Calculated properties

Task: estimate the PBEsol result for ordered TaW₀.₅Mo₀.₅ (#225).
Answer: formation energy -0.14 eV per atom